Computed values

We ran PET-MAD-S 1.6+D3(BJ) (machine-learned potential) on hafnium titanium sulfide (HfTi<sub>2</sub>S<sub>6</sub>) in P-31m, No. 162 (ε<sub>biax</sub> = -1.5% in the (0001) plane) and found that its lowest optical phonon at the zone centre (negative if imaginary) is 79.65 cm⁻¹.
We ran DFT (r2SCAN) on intermetallic WRu<sub>5</sub> in P-62m, No. 189 and found that its lowest optical phonon at the zone centre (negative if imaginary) is 137.8 cm⁻¹.
When Pd3In2 in I4/mmm (on the lattice of Pd3Al2) is calculated with DFT (PBEsol), the lowest optical phonon at the zone centre (negative if imaginary) is 130.4 cm⁻¹.
We ran r²SCAN+D3(BJ) on 1T-PtS<sub>2</sub> in P-3m1, No. 164 (+3% equibiaxial strain in (10-10), other strain components zero) and found that its lowest optical phonon at the zone centre (negative if imaginary) is 291.3 cm⁻¹.
We ran SevenNet-0 (machine-learned potential) on Mn2RhB2 in Cmmm (+1.5% shear strain between [010] and [001]) and found that its lowest optical phonon at the zone centre (negative if imaginary) is 74.65 cm⁻¹.
When intermetallic BaZn<sub>2</sub>Sn<sub>3</sub> in P6/mmm, No. 191 is calculated with SevenNet-0 (machine-learned potential), the lowest optical phonon at the zone centre (negative if imaginary) is -30.72 cm⁻¹.
When K<sub>2</sub>Ga<sub>2</sub>S<sub>2</sub>TeSe in Pm, No. 6 is calculated with DFT (PBEsol), the lowest optical phonon at the zone centre (negative if imaginary) is 10.02 cm⁻¹.
We ran SOGGA11 on cadmium strontium sulfide (Cd<sub>2</sub>SrS<sub>3</sub>) in Immm, No. 71 and found that its lowest optical phonon at the zone centre (negative if imaginary) is 51.55 cm⁻¹.
When scandium silicide (ScSi<sub>2</sub>) in Cmcm, No. 63 (lattice parameters set to ScGe<sub>2</sub> values) is calculated with hybrid DFT (HSE06), the lowest optical phonon at the zone centre (negative if imaginary) is 94.11 cm⁻¹.
When LaIrGe2Sn in I4mm is calculated with DFT (PBEsol), the lowest optical phonon at the zone centre (negative if imaginary) is 72.80 cm⁻¹.
When barium gold gallium germanide (BaAu<sub>2</sub>GaGe) in I-4m2, No. 119 (ε<sub>biax</sub> = -1.5% in the (110) plane) is calculated with hybrid DFT (HSE06), the lowest optical phonon at the zone centre (negative if imaginary) is 54.29 cm⁻¹.
When Pb<sub>2</sub>Zn<sub>2</sub>STe<sub>2</sub>Se in Pm, No. 6 is calculated with BEEF-vdW, the lowest optical phonon at the zone centre (negative if imaginary) is 16.89 cm⁻¹.
We ran vdW-DF2 on VNO<sub>2</sub>F<sub>6</sub> in Cmmm, No. 65 (at p = 1 GPa) and found that its lowest optical phonon at the zone centre (negative if imaginary) is -34.67 cm⁻¹.
We ran DFT (PBEsol) on La<sub>3</sub>Y<sub>3</sub>Li<sub>3</sub>Mg<sub>2</sub>Al in Imm2, No. 44 (lattice parameters set to La<sub>3</sub>Y<sub>3</sub>Zn<sub>3</sub>Mg<sub>2</sub>Al values) and found that its lowest optical phonon at the zone centre (negative if imaginary) is 43.83 cm⁻¹.
When ruthenium zinc germanide (RuZn<sub>2</sub>Ge) in P6<sub>3</sub>/mmc, No. 194 is calculated with SevenNet-l3i5 (machine-learned potential) (remark: doubtful: it relaxed to a cell whose proportions differ from the given one's by over 8%), the lowest optical phonon at the zone centre (negative if imaginary) is 56.97 cm⁻¹.
When Bi4Se2S in R-3m (at 4.5 GPa) is calculated with GFN1-xTB (tight binding), the lowest optical phonon at the zone centre (negative if imaginary) is 40.83 cm⁻¹.